Simulation summary

crystal  space group  theory  calculated minimum direct band gap [eV]
chalcopyrite ZnSnN2  I-42d  M06-SX  1.605